Simulation summary

r2SCAN run on Ge2Se2SnTe (P3m1), Sb_Ge center (site 2 of 4), 1 in 12 finished: substitution energy E_sub = 0.64 eV
r2SCAN+rVV10 run on Hf4AlP (P4/mcc), Y substituting for Hf, 1 in 16 (remark: doubtful: it includes the strain energy of another functional's geometry) finished: substitution energy E_sub = 0.87 eV
PBEsol run on barium orthovanadate (R-3m), Zr_V center, 1 in 4 finished: substitution energy E_sub = 2.11 eV
PET-OMat-S (machine-learned potential) run on TaCoSi (Pnma), Nb substituting for Ta, 1 in 8 finished: substitution energy E_sub = -0.06 eV
r2SCAN run on ZnTe (Pmmn), Cd substituting for Zn (site 1 of 2), 1 in 12 (remark: doubtful: it includes the strain energy of another functional's geometry) finished: substitution energy E_sub = 0.12 eV
LDA run on intermetallic Mg2IrZn2 (C2/c), Au_Zn center, 1 in 12 (remark: doubtful: it includes the strain energy of another functional's geometry) finished: substitution energy E_sub = -0.27 eV
PBEsol run on MgZn5Te6 (P3m1), As substituting for Te (site 5 of 6), 1 in 18 finished: substitution energy E_sub = 1.24 eV
SevenNet-0 (machine-learned potential) run on barium lanthanum niobium oxide (Ba2LaNbO6) (C2/m), Sc_Ba center, 1 in 6 finished: substitution energy E_sub = 0.14 eV
HSE06 run on LiLa2FeO6 (R-3), Ir substituting for Fe, 1 in 4 (remark: not the ground state) finished: substitution energy E_sub = 1.55 eV
MACE-MPA-0 (machine-learned potential) run on perovskite SrHfS3 (Pnma), Sc substituting for Sr, 1 in 8 finished: substitution energy E_sub = 1.11 eV
MACE-MPA-0 (machine-learned potential) run on RhPd7 (Fm-3m), Cu substituting for Rh, 1 in 4 finished: substitution energy E_sub = -0.38 eV
PBEsol run on full-Heusler Co2GaMn, Bi_Co center, 1 in 16 finished: substitution energy E_sub = 4.00 eV
MACE-MPA-0 (machine-learned potential) run on HfNiAuAl (P-3m1), Ta substituting for Hf, 1 in 8 finished: substitution energy E_sub = 1.11 eV
HSE06 run on silver phosphide (Ag3P11) (Cm), Pb_P center (site 5 of 7), 1 in 22 finished: substitution energy E_sub = 1.28 eV
PBEsol run on intermetallic V7Pt (Im-3m), Ni_Pt center, 1 in 4 finished: substitution energy E_sub = 1.37 eV
LAK run on Al5As3Sb2 (Cm), Si_As center (site 1 of 2), 1 in 15 (remark: doubtful: it includes the strain energy of another functional's geometry) finished: substitution energy E_sub = 1.92 eV
PBEsol run on As3Ga7P2Sb2 (P1), Be_Ga center (site 7 of 7), 1 in 14 finished: substitution energy E_sub = 0.39 eV
MS1 run on hafnium zirconium titanium nitride (HfZr2TiN2) (Amm2), O_N center (next to 2 Hf, 2 Ti and 2 Zr), 1 in 8 (remark: doubtful: it includes the strain energy of another functional's geometry) finished: substitution energy E_sub = -1.56 eV
r2SCAN+D3(BJ) run on AsGa5InP5 (Cm), Se_P center (site 5 of 5), 1 in 15 finished: substitution energy E_sub = 0.62 eV
r2SCAN run on trigonal silver fulminate (AgCNO), Sb_C center, 1 in 6 finished: substitution energy E_sub = 0.80 eV
MACE-MPA-0+D3(BJ) (machine-learned potential) run on intermetallic RuAl2 (I4/mmm), As_Ru center, 1 in 9 (remark: doubtful) finished: substitution energy E_sub = 3.77 eV
r2SCAN+D3(BJ) run on Ca3SiO (Imma), Br substituting for Si, 1 in 6 (remark: doubtful: it includes the strain energy of another functional's geometry) finished: substitution energy E_sub = 1.02 eV
PBEsol run on kesterite copper zinc germanium sulfide (I-4), Ag_Zn center, 1 in 4 finished: substitution energy E_sub = 1.55 eV
r2SCAN+SOC run on Zr2BiAs (P63/mmc), Mg substituting for Bi, 1 in 8 (remark: doubtful: it includes the strain energy of another functional's geometry) finished: substitution energy E_sub = 2.36 eV
HSE06 run on cadmium tin sulfide (CdSnS2) (P4/mmm), In_Sn center, 1 in 8 (remark: doubtful: it includes the strain energy of another functional's geometry) finished: substitution energy E_sub = -0.24 eV
mBEEF run on Sc3In3Ga2N8 (P2/m), Sn substituting for Ga (site 2 of 2), 1 in 4 finished: substitution energy E_sub = 1.56 eV
r2SCAN run on intermetallic AuAg15In4 (P4/mmm), Si_In center (site 2 of 2), 1 in 8 (remark: doubtful) finished: substitution energy E_sub = 1.17 eV
r2SCAN run on Nb6MoCr (I4/mmm), Mn substituting for Cr, 1 in 4 finished: substitution energy E_sub = -0.30 eV
rMS-RPBEl run on AlB2-type vanadium diboride (P6/mmm), Ni_V center, 1 in 8 (remark: doubtful: it includes the strain energy of another functional's geometry) finished: substitution energy E_sub = 2.93 eV
PET-OMat-S (machine-learned potential) run on cadmium mercury sulfide (Cd2HgS3) (P1), Bi_Cd center (site 2 of 3), 1 in 12 finished: substitution energy E_sub = 1.29 eV
r2SCAN+SOC run on intermetallic Pd9Al2Bi (P4/mmm), Sn_Bi center, 1 in 4 (remark: doubtful: it includes the strain energy of another functional's geometry) finished: substitution energy E_sub = -1.34 eV
r2SCAN run on ZrTe (P-6m2), Cl substituting for Te, 1 in 18 finished: substitution energy E_sub = 0.68 eV